First-principles data

At the SevenNet-l3i5 (machine-learned potential) level, monoclinic ScLu2S4 (space group Cm) shows a G_VRH of 32.16 GPa, a VRH Young's modulus of 81.83 GPa, a maximum phonon frequency at Γ (simulation cell) of 332.1 1/cm, a mixing energy relative to Sc3S4 and Lu3S4 in the C2/m structure of -0.187 meV/atom, a ν_VRH of 0.272 and a longitudinal wave speed c_L in a polycrystal of 4.280 km s⁻¹.